amorphous In-Ga-Zn oxide (In:Ga:Zn = 2:1:3), O atom (bonded to 2 In and 2 Zn at 1.96 to 2.37 Å), defect-free, quenched sample 3; r²SCAN with semicore states (remark: such values missed their lab check; a learned potential made the glass); ¹⁷O C_Q: 2.49 MHz
single C atom on free-standing monolayer 1H-WS2 with two S vacancies, one per face, as close together as possible; HSE06-D3(BJ) on r²SCAN+rVV10 geometries (remark: barely checked against measurements); atomic binding energy at the strongest binding site (free-atom reference, exothermic positive): 8.32 eV; energy relative to an adatom on the pristine sheet, at its deepest site: -6.60 eV
alpha-Al2O3 [R-3c], Ca on Al's site next to Mg on Al's site, charge -1, spin 1/2, about C1 symmetry, nucleus: O with 4 Al at 1.86 to 1.98 Å, 4.93 Å from the atom with the most spin; r²SCAN on HSE06 geometries (remark: in a test radical the isotropic part was over 25% off the all-electron value); isotropic hyperfine parameter a for ¹⁷O: -4.42 MHz; uniaxial hyperfine constant b of the oxygen-17 nucleus (A∥ = a + 2b): -4.06 MHz
a-InGaZnO4 (low density, 4.75 g/cc), O atom (of those within 4 Å) whose 1s level changes most at an O vacancy (charge 0); r²SCAN with a full core hole (remark: such values missed their lab check; a learned potential made the glass; some sites aren't minima in HSE06; some sites include a lasting rearrangement of the glass); mean O K-edge NEXAFS onset of the 6 sites having 1 In, 1 Ga and 1 Zn as bonded neighbours (threshold of 0.25 Mb, spectra broadened by 1 eV and calibrated to the experimental peak of ZnO): 531.13 eV; 32-site mean of the normalised first moment M_1/M_0 of the O K-edge XAS (528–548 eV integration window, 1 eV broadening, calibrated against the measured ZnO peak): 538.41 eV; centre of gravity of the oxygen K-edge X-ray absorption from 528 to 548 eV, with 1 eV broadening and the energy scale set by the measured ZnO peak, smallest of 32 site values: 538.08 eV; highest of 32 site-resolved oxygen K-edge absorption centroids (taken from 528 to 548 eV, spectra broadened by 1 eV and calibrated to the experimental ZnO peak): 539.02 eV; 1σ spread of the O K-edge absorption centroid over 32 sites: 0.20 eV; spectral centroid E_c of the O K-edge absorption over 528–548 eV at 1 eV broadening, calibrated using the measured ZnO peak and averaged over the 5 sites with 2 In + 1 Ga coordination: 538.53 eV